Computed values

## cubic MoCu₂Al (space group F-43m, no. 216), with the lattice vectors of NiCu₂Al
PBE results
density of states within about 0.2 eV of the Fermi energy: 1.022 states/eV per atom
Fermi-surface average of v_F: 2.102 10⁵ m/s